crystal  case  functional  remark  result
heavily magnesium-doped GaN (P63mc, 2.78% of the gallium replaced, 1.2×10²¹ dopant atoms/cm³)  periodically repeated neutral dopants, lattice constants fixed at the undoped r2SCAN values, no SOC  DFT (r2SCAN)  not checked against measurements  number of valence-band holes per acceptor 1
InAs (F-43m) with C on 3.12% of the As sites (5.6×10²⁰ cm⁻³)  periodic array of neutral dopants, at the undoped r2SCAN+rVV10 lattice, no spin-orbit coupling  TASK on r2SCAN geometries  not checked against measurements  number of valence-band holes per acceptor 1
Be-doped InP (F-43m, 7.3×10²⁰ cm⁻³, 3.7% of In sites substituted)  periodically arranged neutral impurities, cell dimensions from r2SCAN+rVV10 for the undoped crystal, no spin-orbit interaction  DFT (r2SCAN)  not checked against measurements  number of valence-band holes per acceptor 1
SiGe (F-43m) with Al on 3.7% of the Si sites (8.7×10²⁰ cm⁻³)  ordered alloy, periodic array of neutral dopants, at the undoped r2SCAN lattice, no spin-orbit coupling  DFT (r2SCAN)  not checked against measurements  number of valence-band holes per acceptor 1
Si-doped InAs (F-43m, 6.6×10²⁰ cm⁻³, 3.7% of As sites substituted)  periodically arranged neutral impurities, cell dimensions from r2SCAN+rVV10 for the undoped crystal, no spin-orbit interaction  TASK on r2SCAN geometries  not checked against measurements  number of valence-band holes per acceptor 1
Al-doped SiGe (F-43m, 7.3×10²⁰ cm⁻³, 3.12% of Si sites substituted)  long-range-ordered alloy, regularly spaced neutral dopants, constrained to the pristine r2SCAN cell, no SO coupling  DFT (r2SCAN)  not checked against measurements  number of valence-band holes per acceptor 1
1.5×10²¹ cm⁻³ In-doped Si3Ge (P-4m2 host, Ge-site dopant fraction 12.5%)  long-range-ordered alloy, regularly spaced neutral dopants, constrained to the pristine r2SCAN cell, no SO coupling  HSE06 on r2SCAN geometries  not checked against measurements  number of valence-band holes per acceptor 1; calculated undoped band-gap energy E_g0 0.905 eV
Si3Ge (P-4m2) with B on 2.08% of the Si sites (7.5×10²⁰ cm⁻³)  ordered alloy, periodic array of neutral dopants, site beside 4 Si, at the undoped r2SCAN lattice, site symmetry -42m, no spin-orbit coupling  DFT (r2SCAN)  not checked against measurements; another form is close in energy, and other methods may prefer it  number of valence-band holes per acceptor 1
heavily doped Ge (Fd-3m) with Tl substituting for 0.781% of the host atoms (3.4×10²⁰ cm⁻³)  neutral dopants in a periodic supercell, undoped r2SCAN lattice parameters, without SOC, CBM taken at L  LAK on r2SCAN geometries  not checked against measurements  number of valence-band holes per acceptor 1
SiGe (F-43m) with Ga on 3.7% of the Si sites (8.7×10²⁰ cm⁻³)  ordered alloy, periodic array of neutral dopants, at the undoped r2SCAN lattice, no spin-orbit coupling  TASK on r2SCAN geometries  not checked against measurements  number of valence-band holes per acceptor 1